Simulation summary

Calculations on TiVRe2 [Fm-3m] with r2SCAN yield a shear modulus of 120 GPa and a Young's modulus of 315 GPa.